compound	symmetry	theory	bulk elastic modulus [GPa]
As₄BeGe₂Zn	I4̄	SevenNet-l3i5+D3(BJ) (machine-learned potential)	74
SiVW	I4mm	SevenNet-l3i5 (machine-learned potential)	230
Al₃IrRh₂	P4/mmm	PET-OMAD-S (machine-learned potential)	202
Ni₂P₂Zr	P3̄m1	PBEsol	176
Br₂H₅N	Imm2	PET-MAD-S 1.6+D3(BJ) (machine-learned potential)	13
Al₄CoIrNi₂	Pmmm	SevenNet-l3i5 (machine-learned potential)	182
I₄Li₂Sr	C2/m	PBEsol	11
S₄ScY₃	Pm3̄m	PET-OMAD-S (machine-learned potential)	101
Al₃B₂P₅	R3m	PBEsol	102
Nb₈V	I4/mmm	PBEsol	182
CuGe₂PdSr	I4̄m2	HSE06	81
AgCaCl₆NaPb	R3	PET-OMat-S (machine-learned potential)	26